Simulation summary

formula; space group; case; theory; remark; result
bare tetragonal SrTiO3(001), TiO2-ended; -; ordered monolayer of the carboxylic acid C5H10O2 (R-COOH → RCOO* + H*, R = butyl, H* on a surface anion), packing density 3.3 molecules/nm², 1 per supercell; r²SCAN+rVV10 on rev-vdW-DF2 geometries; not checked against measurements; reaction energy per molecule (from the uncoated surface and the gas, negative if favourable) -2.78 eV
otherwise passivated Si(110):H surface; -; "reaction Ga(CH3)2* + H* → GaCH3* + CH4(g) (elimination from an adsorbed fragment; the group's CH3 leaves with the other site's H, and its Ga atom bonds to that site) at two bonded surface atoms (Si-Ga(CH3)2 and Si-H), in-plane supercell area of 1.25 nm²"; transition-state theory on rev-vdW-DF2//r²SCAN+rVV10; not checked against measurements; "log10 of the rate constant of crossing the barrier in s⁻¹ (400 °C) -1.1; log10 of the rate constant of crossing the barrier in s⁻¹ (600 °C) 2.1; log10 of the rate constant of crossing the barrier in s⁻¹ (800 °C) 4.2; log10 of the rate constant of crossing the barrier in s⁻¹ (1000 °C) 5.6"
InAl3P4; P-43m; cobalt on the indium site (CoIn), ordered alloy; HSE06 hybrid DFT; "less sure for a partly filled d or f shell; a charge may not be stable; the host's gap may be too narrow; this method missed its lab check"; "transition level above valence band (+1/0) 0.06 eV; transition level below conduction band (+1/0) 2.34 eV"
wurtzite zinc oxide; P63mc; lithium–vacancy defect pair (LiZn–VO), charge 0, spin 1/2, about Cs symmetry, nucleus: O with 4 Zn at 1.94 to 2.00 Å, 3.22 Å from the atom with the most spin, mean of 2 alike; DD-PBE0 on HSE06 geometries; this charge is never the stable one; "isotropic ¹⁷O hyperfine coupling a -24.7 MHz; axial ¹⁷O hyperfine coupling b (A∥ = a + 2b) -5.07 MHz; quadrupole coupling eQVzz/h of ¹⁷O -0.79 MHz; net spin on the atom (in its Voronoi cell) 0.033 electrons"
hafnon (hafnium silicate); -; fluorine–yttrium defect pair (FO–YHf), defect charge 0, Cs point symmetry; r2SCAN meta-GGA; -; "bond length F-Si (at the defect) 1.653 Å; net spin moment 0 μB"
surface reaction SiH3CH3(ad) → SiH2CH3(ad) + H(ad) on the Si termination of C54-TiSi2(111) in the presence of 5.9 preadsorbed I atoms per nm²; -; in-plane cell area 1.36 nm²; r²SCAN+rVV10//rev-vdW-DF2; "the same calculation in rev-vdW-DF2 missed its lab check on clean surfaces' barriers; the layer has a lower arrangement that the search missed; the layer rearranges into a higher form than its reference, and a lower one may exist"; "activation barrier from the adsorbed reactant 0.73 eV; energy of the transition state relative to the gas-phase reactant 0.44 eV"
(CH3)2NNH2(ads) → N(CH3)2(ads) + NH2(ads) on Cp-precovered Ru(0001) (1.9 (Cp) per nm²); -; in-plane cell area 1.59 nm²; rev-vdW-DF2; this method missed its lab check on clean surfaces' barriers; activation barrier from the adsorbed reactant 0.37 eV
oxygen vacancy with incorporated nitrogen near the interface between amorphous SiO2 and the amorphous InGaZnO4 beneath it; -; in the amorphous InGaZnO4, 1.3 Å away from interface 1; r2SCAN meta-GGA; "one site in one model; the glass itself may hold the carrier; the passivant doesn't stay bonded at the defect; includes a wider rearrangement of the stack; an unsure charge correction; the same calculation in HSE06 missed its lab check"; "transition level above valence band of amorphous InGaZnO4 (+5/0) 0.94 eV; transition level above valence band of amorphous InGaZnO4 (+4/0) 0.95 eV"
the gas-phase insertion MoOCl4 + SiHCl → MoO(SiHCl2)Cl3; -; -; PW6B95-D3(BJ)//ωB97X-D3(BJ); the same calculation in ωB97M-V missed its lab check on transition metals' reaction enthalpies; reaction enthalpy at 298 K -257.4 kJ/mol
the gas-phase protolysis Al(NH2)F2 + NH3 → Al(NH2)2F + HF; -; -; collision-limit rate theory on ωB97M-V//ωB97X-D3(BJ); "this method missed its lab check on rates; no saddle was found, and the real rate may be far lower; the pair may be trapped as a complex"; "log10 of an upper bound on the reaction probability per collision (100 °C, high-pressure limit) -12.8; log10 of an upper bound on the reaction probability per collision (200 °C, high-pressure limit) -10.1; log10 of an upper bound on the reaction probability per collision (300 °C, high-pressure limit) -8.3; log10 of an upper bound on the reaction probability per collision (400 °C, high-pressure limit) -7.0"
Zn/Zr co-substituted wurtzite AlN with cation-site fractions of 16.7% Zn and 16.7% Zr; -; ε = -3% (biaxial), (0001) film, Al32Zn8Zr8N48 SQS supercell, collective wurtzite-to-wurtzite inversion via the layered-hexagonal geometry; r²SCAN+rVV10; -; "volume per cation site (at the transition state) 21.21 Å³; c/a ratio (at the transition state) 1.607; theoretical band gap (at the transition state) 2.05 eV"
amorphous Ga-Zn-O with Ga:Zn = 5:1; -; "O atom (neighbours Ga at 1.88 Å (which has 4 O), Ga at 1.90 Å (5 O), Ga at 1.91 Å (4 O); 2.16 Å from the defect) at an O vacancy (charge +2; the missing O was bonded to 2 Ga and 1 Zn; nearest metals Ga at 2.1 Å, Ga at 2.5 Å, Zn at 2.6 Å, Ga at 2.9 Å and Ga at 3.3 Å)"; r²SCAN with a full core hole; "such values missed their lab check; a learned potential made the glass; includes a lasting rearrangement of the glass"; "shift of the onset of the O K-edge absorption (relative to the same atom without the defect) 0.67 eV; shift of the centroid of the O K-edge absorption (relative to the same atom without the defect) -0.39 eV"
gaseous CuF(hfac); -; name: fluoro(hexafluoroacetylacetonato)copper; binary-encounter-Bethe (BEB) theory on G0W0 levels//ωB97X-D3(BJ); not checked against measurements; "total electron-impact ionization cross section at 12 eV 0.106 Å²; total electron-impact ionization cross section at 15 eV 0.742 Å²; total electron-impact ionization cross section at 20 eV 3.30 Å²; total electron-impact ionization cross section at 30 eV 9.35 Å²; total electron-impact ionization cross section at 50 eV 16.4 Å²; total electron-impact ionization cross section at 70 eV 19.6 Å²"
hydroxylated α-Al2O3(0001), with 15.3 bridging OH per nm²; -; "surface O atom (bonded to 2 Al, and to Ru of the adsorbate; accepting an H bond from O; 0.1 Å below the adsorbate-free surface's top heavy atom) beside the adsorbed product of the step O-H* + RuCp2 → O-Ru(C5H5)* + CpH, coverage 0.73 per nm²"; PBEsol ΔSCF on r²SCAN+rVV10 geometries; "its lab check passed, but had no case like this; the product may have lower forms"; core-level O 1s binding-energy shift (relative to the substrate's own line) -0.98 eV
amorphous InGaZnO_x (In/Ga/Zn molar ratio 4/2/3); -; O atom (neighbours In at 2.06 Å (which has 5 O), In at 2.15 Å (6 O), In at 2.25 Å (5 O)), quenched structure 6, no defects, broadening of 1 eV, energy axis shifted so the ZnO peak matches experiment; LAK with a full core hole on r²SCAN geometries; "such values missed their lab check; a learned potential made the glass"; peak energy of the O K-edge absorption (5th of 5 peaks) 547.3 eV
amorphous In-Ga-Zn oxide (In:Ga:Zn = 2:1:2); -; "O atom (bonded to 3 In and 1 Zn; 3.32 Å from the defect) at interstitial H (charge -1; as a hydroxyl; nearest metals In at 2.6 Å, Zn at 2.6 Å, Zn at 2.6 Å, In at 2.7 Å and In at 2.8 Å)"; r2SCAN meta-GGA; "such values missed their lab check; a learned potential made the glass; it may ionize in a larger cell; metals trap two of the electrons, and in HSE06 such forms are almost never as stable as charge +1"; "quadrupole coupling C_Q of ¹⁷O 1.67 MHz; field-gradient asymmetry η 0.26"